DFT results

[optB86b-vdW on r²SCAN geometries] HfN (Fm-3m, no. 225), vacancy-mediated W diffusion, substituting for Hf, as a complex with a vacant Hf site (remark: not checked against measurements): solute–vacancy binding enthalpy at 0 K (positive when the pair is bound) = 0.18 eV
[LC-ωPBE-D3(BJ)/SMD//B3LYP-D4] aqueous reaction Si(OH)3-OH + H2SO4 (Si-O bond cleavage), 3 additional explicit water molecules, 1 M preassociated etchant, associative pathway (remark: this method missed its lab check): free energy of activation ΔG_act (25 °C, max. rise from reactants or any prior minimum) = 52.8 kJ/mol, log₁₀(k_TST/s⁻¹) per bond (25 °C, [preassociated etchant] = 1 M) = 3.5
[PBE0-D3(BJ)] gaseous TaF5(NH3): dipole moment = 4.94 D, HOMO energy level = -10.93 eV, calculated energy difference between the LUMO and the HOMO = 9.35 eV, zero-point vibrational energy = 131.7 kJ/mol, S° at T = 298 K = 402 J/(mol K), harmonic vibrational frequency of the most intense IR band = 677 cm^-1
[a collision-limit estimate on ωB97M(2)//PBE0-D3(BJ)] the gas-phase reaction BiCl2Br → BiCl2 + Br (remark: not checked against measurements): upper-bound log10 k(p→∞) at 200 °C, with k in s⁻¹ = -11.1, upper-bound log10 k(p→∞) at 300 °C, with k in s⁻¹ = -6.3, upper-bound log10 k(p→∞) at 400 °C, with k in s⁻¹ = -2.9
[CCSD(T)//ωB97X-D3(BJ)] gas-phase dissociative electron attachment e⁻ + Sn(OMe)3 → Sn(OMe)2⁻ + OCH3 (remark: not checked against measurements): thermochemical threshold at 0 K = 0.56 eV
[r²SCAN+rVV10] atomic F adsorbed on α-cristobalite SiO2(101) with 4.9 Si-CH3 per nm², adsorbate density 0.61 nm^-2 (remark: at best metastable, as a reacted form is lower in r2SCAN+rVV10; a bond of the surface opens): q_ads (Bader, net) = -0.88 e, ΔE_vac on adsorption = 0.19 eV, magnitude of the net Hirshfeld spin moment on the adsorbate = 0.00 Bohr magnetons
[r²SCAN+rVV10] polar Pca2_1 ZrO2(001) slab between two WSi2(110) electrodes held at the same potential, 8 cation planes thick, tetragonal WSi2 strained to fit the film, abrupt single-domain model, polarization counted from cubic fluorite (remark: not checked against measurements; the electrode is strained by up to 7.2%): out-of-plane internal field E_int in the film (positive if parallel to the polarization) = 3.9 MV/cm
[LAK on r²SCAN geometries] amorphous oxide of In and Zn in the atomic ratio 1:3, Zn atom (bonded to 4 O; 2.94 Å from the defect) at interstitial H (charge -1; as H on metal; nearest metals Zn at 1.8 Å, Zn at 1.9 Å, In at 2.1 Å, Zn at 2.9 Å and Zn at 3.0 Å) (remark: such values missed their lab check; a learned potential made the glass; usually not the lowest form at this charge): ⁶⁷Zn C_Q = -20.2 MHz
[DFT (r2SCAN)] GaN, B(i) migration, path: the lowest for long-range travel within one plane, charge +3 (remark: not checked against measurements): migration energy barrier = 1.23 eV
[LAK on r²SCAN geometries] amorphous In-Ga-Zn oxide (In:Ga:Zn = 2:3:1), O atom (bonded to 2 In, 1 Ga and 1 Zn; 3.13 Å from the defect) at an O vacancy (charge 0; the missing O was bonded to 1 In and 2 Ga; nearest metals Ga at 1.4 Å, Ga at 1.7 Å, In at 2.3 Å, Ga at 3.5 Å and Zn at 3.6 Å) (remark: such values missed their lab check; a learned potential made the glass): C_Q (e²qQ/h) of ¹⁷O = 2.57 MHz
[PBE0-D3(BJ)//ωB97X-D3(BJ)] gas-phase dissociative electron attachment e⁻ + Y(vinyl)Cl2 → Y(vinyl)Cl⁻ (rearranged) + Cl (remark: not checked against measurements): thermochemical threshold at 0 K = 4.42 eV
[PBE0-D3(BJ)] gas-phase reaction CH3NC(CH3)NCH2 → CH3NCCH2 + CH2NH (remark: not checked against measurements): enthalpy change for the reaction at 298 K = 135.2 kJ/mol, reaction entropy at 298 K and 1 bar = 162 J/(mol K)
[DFT (r2SCAN)] non-crystalline In–Ga–Zn oxide with [In]:[Ga]:[Zn] = 1:3:6, Zn atom (bonded to 4 O; 2.78 Å from the defect) (the higher in coupling of 2 such) at interstitial H (charge +1; as a hydroxyl; nearest metals Zn at 2.5 Å, In at 2.5 Å, Zn at 2.8 Å, In at 2.8 Å and Zn at 2.8 Å) (remark: such values missed their lab check; a learned potential made the glass): ⁶⁷Zn C_Q = 38.5 MHz, ηQ = 0.15
[ωB97M-V/C-PCM//B3LYP-D4] oxidation of the silicon model compound Si(SiH3)F2–H at the Si–H bond with HO2⁻ in water, multistep oxidation in 1 M etchant with 3 extra explicit solvent waters (remark: this method missed its lab check; no saddle was found, so a constrained structure stands in for it): G(TS1) − G(separated reactants) for Si–O formation at 25 °C = 18.9 kJ/mol
[rev-vdW-DF2 on r²SCAN+rVV10 geometries] a-Si:H supercell of composition H12Si108 (hydrogen atomic fraction 10%), reaction Si-Si + NH3 → Si-NH2 + H-Si of one molecule with one Si-Si bond, attack on Si bonded to 4 Si at one representative 2.33 Å bond, displacing Si bonded to 4 Si at 98°, 99° and 102° to the breaking bond (remark: barely checked against measurements; a learned potential made the glass; other bonds change too; some cells of the glass have a lower form; probably about 0.2 eV too low, to judge by coupled cluster on molecules): reaction barrier measured from the free molecule and the empty glass = 4.42 eV
[a mean-field microkinetic model on r²SCAN+rVV10//rev-vdW-DF2 (worse than guessing on published processes)] Ir deposited on Ir(111) by thermal ALD with the (MeCp)Ir(COD) → O2 → CH3OH pulsing sequence, doses: 10 Pa for 2 s then 100 Pa for 10 s then 100 Pa for 10 s, with 5 s purges, cod: 1,5-cyclooctadiene (remark: this model missed its lab check; the model has no sink for the precursor's carbon, so any that stays limits growth; no sign that the precursor is stable): ALD window upper limit (scan range 50–400 °C) = 350 °C
[B2GP-PLYP-D3(BJ)//ωB97X-D3(BJ)] gas-phase dissociative ionization e⁻ + SiMe2(OH) → SiMe2⁺ + OH + 2 e⁻ (remark: not checked against measurements): thermochemical threshold at 0 K = 11.99 eV
[r²SCAN-D4//ωB97X-D3(BJ)] gas-phase dissociation c-C3F6O → C2F3O (SMILES F[C]1OC1(F)F) + CF3, parent molecule: hexafluoropropylene oxide (remark: not checked against measurements): bond cleavage energy at 0 K = 3.86 eV
[r²SCAN+rVV10 with PBEsol's Born charges and ε∞] rutile cell of 8 TiO2 formula units with substitution of 2 Sc for Ti and 2 F for O, minimum-energy configuration among those tried, relaxed to σ = 0, SG P1, ideal rutile axes a ≤ b, one domain, 0 K, constant strain (remark: this method missed its lab check; the cell is polar, so this may be a frozen ferroelectric's response; undoped rutile TiO2 comes out much too soft): isotropic average of the static dielectric tensor = 63.5, εs along a = 72.7, static relative permittivity along the b axis = 71.3, c-axis static dielectric constant = 46.4
[transition-state theory on optB88-vdW//r²SCAN+rVV10] bare tungsten(110), reaction MoCp2H2 → MoH(C5H5)2* + H* (MoCp2H2 = bis(cyclopentadienyl)dihydridomolybdenum), 1.13 nm² surface unit cell, gas-phase pressure of 10 Pa (remark: r2SCAN+rVV10 missed its lab check on sticking probabilities; assumes that the H is carried off; the adsorbed molecule has a nearly broken bond): log10 of the net rate per site in s⁻¹ at 150 °C, ignoring competing reactions = 4.2, log10 of the net rate per site in s⁻¹ at 250 °C, ignoring competing reactions = 4.2, log10 of the net rate per site in s⁻¹ at 350 °C, ignoring competing reactions = 4.1, log10 of the net rate per site in s⁻¹ at 450 °C, ignoring competing reactions = 4.1
[r²SCAN+rVV10] OSG (SiCOH) with two methyl groups per three Si atoms (modeled as Si27C18O45H54), reaction Si-O + H2 → Si-H + H-O of one molecule with one Si-O bond, state: TS, site: one bond picked for low ETS, r = 1.63 Å, attacked Si coordination: 3 O + 1 C, leaving O coordination: 2 Si at 134° to the bond (remark: the glass is a bond-switching model): net charge on the attacked Si by Bader partitioning = 3.07 e, Bader charge of the leaving oxygen = -1.54 e, q_Bader(attacking H of the molecule) = -0.62 e, transferred-H Bader charge = 0.57 e
[ωB97M-V without VV10//ωB97X-D3(BJ)] gaseous Ta(NtBu)F, name: (tert-butylimido)fluorotantalum (remark: spin-contaminated): dipole moment = 1.09 D
[LAK] LaCu2Ge2 (I4/mmm, no. 139), cell and coordinates from the r²SCAN meta-GGA: resistivity–mean free path product for transport along a, constant-λ approximation = 17.2 ×10⁻¹⁶ Ω m², ρ₀λ product along c (constant mean free path approximation) = 13.6 ×10⁻¹⁶ Ω m², constant-mean-free-path ρλ (harmonic mean over the three principal axes) = 15.8 ×10⁻¹⁶ Ω m²
[r²SCAN (VASP)] Ge (Fd-3m, no. 227), C_Ge at the (111) extrinsic stacking fault, net charge 0 e (remark: not checked against measurements): ΔE_seg (site adjacent to the fault plane, nearest position, negative = segregation favored) = 0.003 eV, ΔE_seg (most favorable site near the fault, negative = segregation favored) = -0.007 eV, change in fault energy per 1% of sites, estimated for a dilute random solid solution = -1.0 mJ/m²